{"compound": "cubic rubidium lithium oxide (Rb7LiO4)", "space_group": "P-43m", "method": "MACE-MPA-0 (machine-learned potential)", "highest Γ-point phonon frequency of the simulation cell [1/cm]": 279.0}
{"compound": "cubic strontium gallium oxide (Sr3GaO)", "space_group": "Pm-3m", "method": "DFT (PBEsol)", "lowest ω_opt(Γ) (< 0 if imaginary) [1/cm]": 72.70}
{"compound": "orthorhombic lithium sodium hafnium telluride (Li2Na2HfTe4)", "space_group": "C222", "method": "evGW0@r2SCAN", "computed smallest direct gap [eV]": 5.084}
{"compound": "cubic yttrium aluminum oxide (Y3AlO)", "space_group": "Pm-3m", "method": "HSE06 hybrid DFT", "computed electronic band gap [eV]": 0.00}
{"compound": "monoclinic hafnium zirconium tin sulfide (HfZrSn2S8)", "space_group": "C2/m", "method": "DFT (PBEsol)", "mean atomic volume [Å^3/atom]": 23.0}
{"compound": "epsilon-indium sulfide", "system": "+1.5% shear strain between [0001] and [1-100]", "expt.": "unstrained In2S3 (β, I41/amd): smallest direct gap = 2.03 eV (300 K, optical)", "method": "DD-r2SCANH", "computed smallest direct gap [eV]": 2.013}
{"compound": "monoclinic barium tin lead oxide (Ba2SnPbO6)", "space_group": "C2/m", "system": "+1% uniaxial strain along [100]", "method": "vdW-DF-cx", "computed electronic band gap [eV]": 0.41}
{"compound": "monoclinic B2PSb", "space_group": "C2/m", "method": "HSE06 hybrid DFT", "DOS within ~0.2 eV of E_F [states/eV per atom]": 0.338, "mean magnitude of the group velocity on the Fermi surface [10⁵ m/s]": 11.20}
{"compound": "trigonal Ti3CN2", "space_group": "P-3m1", "method": "DFT (PBEsol)", "remark": "without LO-TO splitting", "maximum zone-center phonon frequency (no LO-TO splitting) [1/cm]": 665}
{"compound": "tetragonal Cd2SSe", "space_group": "I41/amd", "system": "+1.5% biaxial strain in the (001) plane", "method": "DFT-LDA", "DOS within ~0.2 eV of E_F [states/eV per atom]": 0.249, "strain energy [meV per atom]": 3.871, "direction-averaged in-plane stress σ_ip (positive for tension) [GPa]": 2.152}
{"compound": "trigonal CdSiTeO6", "space_group": "P312", "method": "LAK", "remark": "doubtful", "direction-averaged hole mass m_h (harmonic mean) [mₑ]": 1.258}
{"compound": "Ag3BiTe4", "space_group": "C2/m", "method": "DFT-LDA", "DOS within ~0.2 eV of E_F [states/eV per atom]": 0.382}
{"compound": "cubic intermetallic Ta3Ir", "space_group": "Pm-3n", "method": "BEEF-vdW", "lowest ω_opt(Γ) (< 0 if imaginary) [1/cm]": 91.78}
{"compound": "orthorhombic barium yttrium silver telluride (BaYAgTe3)", "space_group": "Cmcm", "method": "DFT (PBEsol)", "elastic Debye temperature θ_D [K]": 185.7}
{"compound": "MgBe2SeS2", "space_group": "Cc", "system": "+1.2% uniaxial strain along [001]", "method": "DFT-LDA", "computed smallest direct gap [eV]": 2.887}
{"compound": "CsAuTe3", "space_group": "C2/c", "method": "r2SCAN meta-GGA", "ΔH_f [eV atom⁻¹]": -0.53}
{"compound": "trigonal Hf2N2S", "space_group": "P-3m1", "system": "+2.25% uniaxial strain along [0001], other dimensions held", "method": "vdW-DF-cx", "strain energy [meV per atom]": 5.902, "longitudinal stress in uniaxial tension (+) or compression (−) [GPa]": 5.902}
{"compound": "monoclinic Pt3TeSOSe3", "space_group": "Cm", "method": "r2SCAN+rVV10", "highest Γ-point phonon frequency of the simulation cell [1/cm]": 441.9, "E_mix (ref. Pt3TeS2Se3 and Pt3TeO2Se3, both Cm) [meV per atom]": 19.32}
{"compound": "Heusler HfPd2Sn", "space_group": "Fm-3m", "method": "HSE06 hybrid DFT", "lowest ω_opt(Γ) (< 0 if imaginary) [1/cm]": 93.84}
{"compound": "tetragonal calcium zinc platinum germanide (CaZnPtGe2)", "space_group": "I-4m2", "method": "optB86b-vdW", "ΔH_f [eV atom⁻¹]": -0.57}
{"compound": "monoclinic Ca2In4S5O3", "space_group": "Cm", "method": "r2SCAN meta-GGA", "mean atomic volume [Å^3/atom]": 19.4}
{"compound": "rhombohedral gold manganese sulfide (AuMnS2)", "space_group": "R-3m", "method": "HSE06 hybrid DFT", "remark": "doubtful: it relaxed to a cell whose proportions differ from the given one's by over 8%", "computed electronic band gap [eV]": 0.00}
{"compound": "Mo2CSi", "space_group": "Pmn21", "method": "DFT (PBEsol)", "mean atomic volume [Å^3/atom]": 12.6}
{"compound": "Cd4Zn2SeS3Te2", "space_group": "C2", "system": "-4.5% biaxial strain in the (001) plane", "method": "r2SCAN meta-GGA", "remark": "without LO-TO splitting", "maximum zone-center phonon frequency (no LO-TO splitting) [1/cm]": 300}